Calculations on Pb18PdTiO22 (I4) with HSE06+D3 yield a magnetic moment per atom of 0.00 μ_B/atom.
With r2SCAN+rVV10, we obtain for AgSb7Te16F48 (P1) a magnetic moment per atom of 0.00 μ_B/atom.
With GGA-PBEsol, we obtain for Ti2AuBe2 (P4/mbm, tetragonal) a magnetic moment per atom of 0.00 μ_B/atom.
With GGA-PBEsol, we obtain for rock-salt NbC (Fm-3m) a magnetic moment per atom of 0.00 μ_B/atom.
Calculations on Ni47Cu16Sn (I4/mmm, tetragonal) with r2SCAN meta-GGA yield a magnetic moment per atom of 0.40 μ_B/atom.
Calculations on Ba4Zn (I4/mmm, tetragonal) with r2SCAN+rVV10 yield a magnetic moment per atom of 0.00 μ_B/atom.
With r2SCAN meta-GGA, we obtain for Cd24Zn7RuO32 (Cm, monoclinic) (remark: the magnetic order is undecided) a magnetic moment per atom of 0.00 μ_B/atom.
With r2SCAN+rVV10, we obtain for HgIn6Te4 (P-1, triclinic) a magnetic moment per atom of 0.00 μ_B/atom.
Calculations on Li2SnS3 (C2/c, monoclinic) with r2SCAN+rVV10 yield a magnetic moment per atom of 0.00 μ_B/atom.
With r2SCAN+U, we obtain for Fe8O9 (P-1, triclinic) a magnetic moment per atom of 0.00 μ_B/atom.
Calculations on U6Ni3Cu3Sb8 (C2) with r2SCAN meta-GGA yield a magnetic moment per atom of 0.75 μ_B/atom.
With HSE06 hybrid DFT, we obtain for Sr5La6Nb4O24 (I41/a, tetragonal) a magnetic moment per atom of 0.00 μ_B/atom.
Calculations on Ti2FeIrSb2 (R3m) with r2SCAN meta-GGA (remark: the magnetic order is undecided) yield a magnetic moment per atom of 0.16 μ_B/atom.
With r2SCAN meta-GGA, we obtain for pseudobrookite-type aluminium titanate a magnetic moment per atom of 0.00 μ_B/atom.
Calculations on Mg2O(SO4) (C2/m, monoclinic) with r2SCAN+rVV10 yield a magnetic moment per atom of 0.00 μ_B/atom.
With BEEF-vdW, we obtain for GdCoGa2 (Cmmm, orthorhombic) (remark: the magnetic order is undecided) a magnetic moment per atom of 0.00 μ_B/atom.
With r2SCAN meta-GGA, we obtain for Sc9Mg3O2 (P-3m1, trigonal) (remark: the magnetic order is undecided) a magnetic moment per atom of 0.04 μ_B/atom.
Calculations on pyrochlore lutetium titanate with r2SCAN+rVV10 yield a magnetic moment per atom of 0.00 μ_B/atom.
With GGA-PBEsol, we obtain for Ba4Ni2Zn (P-3m1, trigonal) a magnetic moment per atom of 0.00 μ_B/atom.
Calculations on Zr3TiO (Pm-3m, cubic) with r2SCAN meta-GGA yield a magnetic moment per atom of 0.00 μ_B/atom.
Calculations on In12PaSb3O28 (C2/m, monoclinic) with HSE06 hybrid DFT yield a magnetic moment per atom of 0.00 μ_B/atom.
With HSE06 hybrid DFT, we obtain for Mg6Ge2Si (Immm, orthorhombic) a magnetic moment per atom of 0.00 μ_B/atom.
With r2SCAN+rVV10, we obtain for HgCdPCl (Pmma, orthorhombic) a magnetic moment per atom of 0.00 μ_B/atom.
Calculations on Cu16AsP15N32 (I-4, tetragonal) with r2SCANh yield a magnetic moment per atom of 0.00 μ_B/atom.
Calculations on Ba4SiAs4 (P-43n, cubic) with r2SCAN+rVV10 yield a magnetic moment per atom of 0.00 μ_B/atom.
Calculations on Zr4PdGa (P4/mcc) with r2SCAN meta-GGA (remark: the magnetic order is undecided) yield a magnetic moment per atom of 0.00 μ_B/atom.
With r2SCAN meta-GGA, we obtain for La15Ni8O32 (Cm, monoclinic) (remark: the magnetic order is undecided) a magnetic moment per atom of 0.16 μ_B/atom.
With r2SCAN meta-GGA, we obtain for TiW15Ru48 (Fmm2) a magnetic moment per atom of 0.00 μ_B/atom.
Calculations on Mg2CdTeSe2 (Cmc21) with HSEsol yield a magnetic moment per atom of 0.00 μ_B/atom.
Calculations on Cu4ZrTe4 (P-43m, cubic) with r2SCAN+rVV10 yield a magnetic moment per atom of 0.00 μ_B/atom.
With HSE06 hybrid DFT, we obtain for CuIn2PS2 (Cm) a magnetic moment per atom of 0.00 μ_B/atom.
Calculations on Dy3Au3Bi4 (I-43d, cubic) with r2SCAN meta-GGA (remark: 4f moments left out) yield a magnetic moment per atom of 0.00 μ_B/atom.